Calculated properties

ZnBeS₂ (010) (Pmc2₁), film thickness 12.5 Å / GGA-PBEsol / E_surf: 0.6 J/m^2
SnRaLi₂Se₄ (I-42m) / r²SCAN / hole effective mass (harmonic mean over directions): 0.841 mₑ
CuP₄, thin (010)-oriented layer, about 7 Å thick, with antimony in place of the outermost phosphorus / r²SCAN / electronic density of states near the Fermi level (within about 0.2 eV): 0.394 states/eV per atom
Zr3NiLi2Al3 (P-62m) / r²SCAN / unit cell dimension a: 6.563 angstrom / c-axis lattice parameter: 4.082 angstrom / crystal density: 4.659 g/cm3 / mean nearest-neighbor separation: 2.585 angstrom / average nearest-neighbor distance around Li (CN = 9): 2.763 angstrom
GaZn₃Pd₂Ir₄Fe₂Ti₄ (Fmm2) / BLYP (remark: doubtful: it includes the strain energy of another functional's geometry) / formation energy: -0.5 eV atom⁻¹
AlIn₃N₄ (11-20) (R-3m), film thickness 4.8 Å / GGA-PBEsol (remark: doubtful) / vacuum work function: 4.6 eV
GaHgSbTe (R3m) / GGA-PBEsol (remark: without LO-TO splitting) / highest Γ-point phonon frequency: 206 cm⁻¹
FeRh5Ga4 (P4/mmm), (101) surface, 11.7 Å film / r2SCAN+rVV10 / vacuum work function: 4.2 eV
PdHf₂Si₂ (C2/m), As on the Si site (next to 5 Hf, 3 Pd and 1 Si), site fraction 1/12 / r²SCAN / substitutional energy: 0.5 eV
Al₅NiCo₂ (R-3m) / TM / electronic density of states near the Fermi level (within about 0.4 eV): 0.785 states/eV per atom / spin polarisation in the vicinity of the Fermi level: -49.09 % / largest atomic spin magnetic moment: 1.453 Bohr magnetons
Ga₂Ag₂Mg₂Ba (10-11) (R-3m), film thickness 7.8 Å / GGA-PBEsol / E_surf: 1.0 J/m^2
GaZr₂ (I4/mcm) / r2SCAN+rVV10 / computed band gap: 0.0 eV [lab value: band gap 0 eV (C16, a metal, no gap)]
Zr₈NO₂ (P-3m1) / r²SCAN / volume per atom: 19 A^3/atom
Sn₃InPt₂Sr₂ (Cm) / HSE06 (remark: doubtful: it includes the strain energy of another functional's geometry) / formation energy: -0.8 eV atom⁻¹
In₂AuPd₉ (P4/mmm) / r²SCAN / electronic density of states near the Fermi level (within about 0.4 eV): 0.788 states/eV per atom
Al₆AsSb₅ (Pmm2), neutral vacant Sb site (site 2 of 3), 48-atom simulation cell, with respect to the elemental phases / GGA-PBEsol (remark: doubtful) / ΔEf: 3.2 eV
Hf₃S₂SeTe₃ (Cm), neutral Te on the S site (site 2 of 2), 27-atom simulation cell, with respect to the elemental phases / rVV10 / ΔEf: 1.4 eV
La2Ni2Ga (C2/c), (010) surface, 5.5 Å film / HSEsol / vacuum work function: 2.7 eV
ZrIn2Al (I4/mmm) / r²SCAN / formation energy: -0.4 eV atom⁻¹
CuBaSi (001) (P2₁3), film thickness 9.8 Å / HSE06 (remark: doubtful: it includes the strain energy of another functional's geometry) / E_surf: 0.7 J/m^2
Ga3Al4PAs6 (Cm), Si substituting for Ga (next to 2 As and 2 P), 1 in 6 / r²SCAN / unit cell dimension a: 13.17 angstrom / unit cell dimension b: 4.033 angstrom / c-axis lattice parameter: 11.82 angstrom / average bond length at the dopant site (4 nearest neighbors): 2.350 angstrom / atomic volume change ΔΩ/Ω0: -0.590 %
TiSn₂O₄ (P4₂/mbc), As on the Ti site, site fraction 1/4 / LAK (remark: doubtful: the moment doesn't fit the electron count, so bands are partly filled on this k-mesh) / total magnetization of the cell: 0.500 Bohr magnetons / largest atomic spin magnetic moment: 0.331 Bohr magnetons
AuCaSr₂ (010) (Pnma), film thickness 10.3 Å / PET-OMAD-S (machine-learned potential) / E_surf: 0.3 J/m^2
GaNiMgSr (R3m) / HSE06 / electronic density of states near the Fermi level (within about 0.4 eV): 0.482 states/eV per atom
Al₄GaP₄As (010) (Cm), film thickness 3.9 Å / HSE06 / computed lowest direct bandgap: 3.041 eV
eldfellite (FeNaS₂O₈), neutral vacant S site, 36-atom supercell / GAM (remark: not the ground state) / total magnetization of the cell: 13 Bohr magnetons / largest atomic spin magnetic moment: 4.023 Bohr magnetons
Ta2Mn (I4/mmm), (001) surface, 9.7 Å film / r²SCAN / electronic density of states near the Fermi level (within about 0.2 eV): 0.917 states/eV per atom
Zr₂SeTe₃ (P-3m1), freestanding sheet, 2 monolayers / LDA / electronic density of states near the Fermi level (within about 0.2 eV): 0.210 states/eV per atom
ZrPS (C2/m), neutral interstitial Zr, 30-atom simulation cell, with respect to the elemental phases / LDA (remark: doubtful: it includes the strain energy of another functional's geometry) / ΔEf: 0.0 eV
HgK₂GeI₆ (R3), Au on the Hg site, site fraction 1/4 / r²SCAN / unit cell dimension a: 8.305 angstrom / c-axis lattice parameter: 22.40 angstrom / average bond length at the dopant site (3 nearest neighbors): 2.676 angstrom / atomic volume change ΔΩ/Ω0: -3.454 %
BiSnTi₄N₂ (11-20) (P-6m2), film thickness 8.0 Å / HSE06 (remark: doubtful: it includes the strain energy of another functional's geometry) / E_surf: 1.3 J/m^2
ZnNi₂Y₃ (101) (P4/mmm), film thickness 9.7 Å / PET-OMat-S (machine-learned potential) / E_surf: 1.3 J/m^2